Calculated properties

Compound, Symmetry, Case, Method, Remark, Formation enthalpy [eV]
tetragonal CoRu5NbTa, "P4/mmm, No. 123", "V(Ru)[0] center (next to 4 Nb and 8 Ru), 32 atoms per supercell, pure elements as reference", LDA, doubtful: it includes the strain energy of another functional's geometry, 2.83